DFT results

We ran DFT-r2SCAN on Mg7InGa5 in Imm2 and found that its CIELAB lightness L* is 93, its CIE 1976 a* coordinate is 1, its yellowness (b*) is 0.00 and its metric chroma C*_ab is 1.
When RuMnBaO6 in P312 is calculated with r2SCAN+U, the number of electrons in occupied 2p states per O atom is 4.9 and the oxygen 2p band centre (filled states only, valence band top at zero) is -3.28 eV.
When Po2Se3 in C2/m is calculated with r2SCAN+rVV10, the mean Bader basin volume V_Bader of Po is 27.5 Å^3 and the mean Bader basin volume V_Bader of Se is 29.5 Å^3.
We ran DFT-r2SCAN on AlZnRh2Ca2 in Ibam and found that its mean Bader charge on calcium atoms is 1.32 e, its mean Bader charge on rhodium atoms is -2.22 e, its mean Bader charge on zinc atoms is 0.08 e and its mean Bader charge on aluminum atoms is 1.73 e.